Calculated properties

formula & symmetry & case & theory & remark & result \\
\hline
trigonal WTiSiC3 & P3m1 & - & HSE06 & - & mean density of states in a window of roughly ±0.2 eV centred on E_F 0.285 states/eV per atom \\
tetragonal ZrTi2N3 & I4/mmm & -1.5% axial strain in the [110] direction & HSE06 & - & mean density of states in a window of roughly ±0.2 eV centred on E_F 0.284 states/eV per atom \\
monoclinic Rh2CuAl & P2/m & in the Ni2CuAl lattice & OFR2 & - & mean density of states in a window of roughly ±0.2 eV centred on E_F 0.484 states/eV per atom \\
trigonal Hf2TaS5Te & P3m1 & +1.6% (0001) biaxial strain & rMS-RPBEl & - & mean density of states in a window of roughly ±0.2 eV centred on E_F 0.372 states/eV per atom \\
trigonal Lu3PBi2 & P-3m1 & - & MS0 & - & mean density of states in a window of roughly ±0.2 eV centred on E_F 0.204 states/eV per atom \\
rhombohedral W2CoNiSi2 & R-3m & - & r2SCAN & - & mean density of states in a window of roughly ±0.2 eV centred on E_F 0.685 states/eV per atom \\
tetragonal ordered In0.5Ga0.5Bi & I-42d & +2.4% (001) biaxial strain & PBEsol & - & mean density of states in a window of roughly ±0.2 eV centred on E_F 0.095 states/eV per atom; E_strained − E_unstrained 5.552 meV atom⁻¹; mean in-plane stress (negative in compression) 1.111 GPa \\
cubic CaAu4Sn & F-43m & - & HSE06 & - & mean density of states in a window of roughly ±0.2 eV centred on E_F 0.158 states/eV per atom \\
orthorhombic MoNiAg2Al6 & Amm2 & -1% axial strain in the [100] direction & r2SCAN & - & mean density of states in a window of roughly ±0.2 eV centred on E_F 0.289 states/eV per atom; E_strained − E_unstrained 0.641 meV atom⁻¹; σ_uniaxial (tensile > 0) -1.345 GPa \\
TiMoCo4Ag2 & P-4m2 & - & r2SCAN & - & mean density of states in a window of roughly ±0.2 eV centred on E_F 0.544 states/eV per atom \\
cubic Ta6InBi & Pm-3 & - & HSE06 & - & mean density of states in a window of roughly ±0.2 eV centred on E_F 0.658 states/eV per atom \\
cubic ZrFeCo4 & F-43m & (001)-plane biaxial strain: -3.6%, cell clamped out of plane & HSE06 & - & mean density of states in a window of roughly ±0.2 eV centred on E_F 0.381 states/eV per atom; spin polarization ratio near the Fermi energy -15.14 %; largest on-site spin moment 3.206 μ_B \\
monoclinic V8CrTa & C2/m & - & PBEsol & - & mean density of states in a window of roughly ±0.2 eV centred on E_F 1.467 states/eV per atom; G_VRH 44.76 GPa; Young's modulus E in the Hill approximation 125.1 GPa; ν_VRH 0.397; longitudinal wave velocity of the polycrystalline aggregate 5.722 km s⁻¹; polycrystalline shear wave velocity 2.361 km s⁻¹ \\
Au2InBi & P4/mmm & -0.75% uniaxial strain along [100] & HSE06 & doubtful: the k-mesh, or the interpolation on it, may be too coarse & mean density of states in a window of roughly ±0.2 eV centred on E_F 0.437 states/eV per atom; average Fermi velocity 9.195 10⁵ m/s; E_strained − E_unstrained -0.295 meV atom⁻¹; σ_uniaxial (tensile > 0) 0.594 GPa \\
Al8Ge & I4/mmm & - & HSE06 & - & mean density of states in a window of roughly ±0.2 eV centred on E_F 0.354 states/eV per atom \\
BaMnAs & P4/nmm & on the lattice of BaMnP & PBEsol & - & mean density of states in a window of roughly ±0.2 eV centred on E_F 0.631 states/eV per atom; spin polarization ratio near the Fermi energy -22.29 %; largest on-site spin moment 1.894 μ_B; uniaxial magnetocrystalline anisotropy constant K_u (positive for easy axis) 0.865 MJ/m³; orbital magnetic moment of the most magnetic element 0.024 μ_B \\
monoclinic SrZrFe4Ge4 & C2/m & FM ordering & SCAN & - & mean density of states in a window of roughly ±0.2 eV centred on E_F 0.501 states/eV per atom; spin polarization ratio near the Fermi energy -13.73 %; largest on-site spin moment 2.472 μ_B \\
Pd2Sn3 & P-3m1 & - & LDA & - & mean density of states in a window of roughly ±0.2 eV centred on E_F 0.465 states/eV per atom \\
NbV2Si & Ama2 & +1% biaxial strain in the (100) plane & optB86b-vdW & - & mean density of states in a window of roughly ±0.2 eV centred on E_F 1.474 states/eV per atom \\
tetragonal SmRuGe & P4/nmm & in the SmFeGe lattice & r2SCAN & - & mean density of states in a window of roughly ±0.2 eV centred on E_F 1.494 states/eV per atom; spin polarization ratio near the Fermi energy 73.71 %; largest on-site spin moment 5.411 μ_B \\
NbWAl2Rh2 & Imm2 & - & PBEsol & - & mean density of states in a window of roughly ±0.2 eV centred on E_F 0.867 states/eV per atom; G_VRH 101.8 GPa; Young's modulus E in the Hill approximation 265.7 GPa; ν_VRH 0.306; longitudinal wave velocity of the polycrystalline aggregate 5.976 km s⁻¹; polycrystalline shear wave velocity 3.162 km s⁻¹ \\
tetragonal Cu5Al2 & I4/mmm & under 2.5 GPa pressure & r2SCAN & - & mean density of states in a window of roughly ±0.2 eV centred on E_F 0.242 states/eV per atom \\
tetragonal Nb5Te2 & I4/mmm & +2% (001) biaxial strain & MS0 & - & mean density of states in a window of roughly ±0.2 eV centred on E_F 0.849 states/eV per atom \\
rhombohedral CoRhCl6 & R-3 & under 6 GPa pressure & r2SCAN & doubtful: the run may have ended in a false, metastable or unconverged electronic or spin state & mean density of states in a window of roughly ±0.2 eV centred on E_F 0.661 states/eV per atom; spin polarization ratio near the Fermi energy -37.97 %; largest on-site spin moment 2.592 μ_B \\